rhombohedral ZrTi2Ni9 intermetallic (space group R-3m); DFT (r2SCAN); reflectance (450 nm): 66 %; reflectance (550 nm): 66 %; reflectance (633 nm): 62 %; reflectance (650 nm): 62 %
cubic HfNi4Rh intermetallic (space group F-43m); r²SCAN + SOC; spin magnetisation: 0.29 T
monoclinic NbBr3Cl (space group C2/m); r²SCAN+rVV10; formation energy: -1.2 eV per atom
La2CuTe4 (space group P21/m); r²SCAN+rVV10; plasma frequency: 3.10 eV; rms Fermi velocity: 10.3 ×10⁵ m/s; resistivity times mean free path: 56.1 ×10⁻¹⁶ Ω m²; lowest plasma frequency: 0.66 eV; highest plasma frequency: 5.27 eV; resistivity times mean free path along best axis: 20.4 ×10⁻¹⁶ Ω m²
Sc2Ag3Ga2 (space group Cmmm); DFT (r2SCAN); shear modulus: 37.7 GPa; Young's modulus: 98.8 GPa; Poisson ratio: 0.31; density: 7.21 g/cm³; hydrostatic bulk modulus: 84.7 GPa; universal anisotropy index: 1.4
KSrCrF6 (space group P-31c); r²SCAN+U shifted to the HSE06 gap; refractive index at 589 nm (across c): 1.44; refractive index at 589 nm (along c): 1.41
monoclinic K5HF4 (space group C2/m); hybrid DFT (HSE06); theoretical band gap: 5.3 eV
CaLaGaAl (space group F-43m); DFT (r2SCAN); colour CIELAB (L*): 85; colour CIELAB (a*): -3; colour CIELAB (b*): -3; colour CIELAB (C*): 4